Calculations on a RuO2(100) contact to TiO2(100) (P4_2/mnm), fit 3 with r²SCAN+rVV10 with HSE06 band edges (remark: this method failed a lab check: a barrier's change between two metals on one substrate) yield an electron barrier of 1.61 eV and a hole barrier of 1.77 eV.
With r²SCAN+rVV10 with HSE06 band edges, we obtain for a hexagonal Co(10-10) contact to Mg2SiO4(100) (remark: this method failed a lab check: a barrier's change between two metals on one substrate) an electron barrier of 2.98 eV and a hole barrier of 3.81 eV.
With r²SCAN+rVV10 with HSE06 band edges, we obtain for a Ni2In3(01-11) contact to Cu2CdSnTe4(001) (remark: this method failed a lab check: a barrier's change between two metals on one substrate) an electron barrier of 0.253 eV and a hole barrier of 0.259 eV.
Calculations on TiN in contact with CdSe(0001) with r²SCAN with HSE06 band edges (remark: this method failed a lab check: a barrier's change between two contacts on one III–V crystal; this method failed a lab check: a barrier's change between two nitrides or other such compounds on Si or Ge) yield an electron barrier of -0.249 eV and a hole barrier of 1.66 eV.
Calculations on an InTe(100) contact to SnF4(001) with r²SCAN+rVV10 with HSE06 band edges (remark: this method failed a lab check: a barrier's change between two metals on one substrate) yield an electron barrier of 0.507 eV and a hole barrier of 5.04 eV.
With r²SCAN+rVV10 with HSE06 band edges, we obtain for a Pd3Sn(100) contact to CaS(100), fit 2 (remark: this method failed a lab check: a barrier's change between two metals on one substrate) an electron barrier of 1.25 eV and a hole barrier of 2.15 eV.
With r²SCAN+rVV10 with HSE06 band edges, we obtain for Pm-3m MgAg(100) on Fm-3m MgO(100) (remark: this method failed a lab check: a barrier's change between two metals on one substrate) an electron barrier of 3.54 eV and a hole barrier of 3.15 eV.
Calculations on a Cu3Sn(100) contact to AlSb(110) with r²SCAN+rVV10 with HSE06 band edges (remark: this method failed a lab check: a barrier's change between two metals on one substrate) yield an electron barrier of 0.872 eV and a hole barrier of 0.682 eV.
With r²SCAN+rVV10 with HSE06 band edges, we obtain for a HfRu(111) contact to SiC2N4(111) (remark: this method failed a lab check: a barrier's change between two metals on one substrate) an electron barrier of 3.00 eV and a hole barrier of 2.57 eV.
Calculations on Ga on Si(110) with r²SCAN with HSE06 band edges yield an electron barrier of 0.736 eV and a hole barrier of 0.383 eV. In experiments on Ga on Si, the Schottky barrier for electrons is 0.72 eV (C-V).
Calculations on the Pt(001)/quartz-structured SiO2(0001) interface with r²SCAN+rVV10 with HSE06 band edges yield an electron barrier of 3.32 eV. As measured, Pt on SiO2 (amorphous) has a Schottky barrier for electrons of 4.4 eV (film).
With r²SCAN+rVV10 with HSE06 band edges, we obtain for a TaB2(10-12) contact to CdF2(110), fit 2 (remark: this method failed a lab check: a barrier's change between two metals on one substrate) an electron barrier of 0.00970 eV and a hole barrier of 5.21 eV.